GaTi₃Zn₂ in #12, substitutional cadmium on the gallium site, substitution level 1/6
functional: BEEF-vdW
density of states within about 0.4 eV of the Fermi energy: 0.946 states/eV per atom

HfPt5Pb2 in I4/mmm
functional: DFT-LDA
density of states within about 0.4 eV of the Fermi energy: 0.478 states/eV per atom

Sr2Au6Zn3 in R-3c, neutral Sr vacancy, 44-atom cell
functional: HSE06 hybrid DFT
density of states within about 0.4 eV of the Fermi energy: 0.303 states/eV per atom

Ti3Sn in Pm-3m, Pb substituting for Ti, 1 in 24
functional: HSE06 hybrid DFT
density of states within about 0.4 eV of the Fermi energy: 0.871 states/eV per atom

Pt₄Se₁₀Sn in #164, substitutional sulfur on the selenium site (site 5 of 5), doped with 2.5% sulfur
functional: r2SCAN+D3(BJ)
remark: doubtful: differences from other cells or methods may come from unequal k-meshes, smearings or other settings
density of states within about 0.4 eV of the Fermi energy: 0.148 states/eV per atom

NiSi₈Ti₄Zr₃ in #6, neutral vacancy on the silicon sublattice (site 4 of 8), supercell size: 32 atoms
functional: r2SCAN+rVV10
density of states within about 0.4 eV of the Fermi energy: 0.558 states/eV per atom

FeNb₂S₆, neutral iron on the niobium site in a sheet, supercell size: 27 atoms
functional: DFT (PBEsol)
density of states within about 0.4 eV of the Fermi energy: 0.417 states/eV per atom
spin polarisation near the Fermi level: -33.59 %
M_tot per cell: 6.493 Bohr magnetons
maximum site-projected spin moment: 2.131 Bohr magnetons

CdGe₂Y₂ in #127, substitutional zinc on the cadmium site, substitution level 1/6
functional: vdW-DF-C09
density of states within about 0.4 eV of the Fermi energy: 0.317 states/eV per atom